{"formula": "Ca₃MnN₃", "sg": "Cmcm, #63", "xc": "LDA+U", "largest on-site spin moment [μ_B]": 2.072}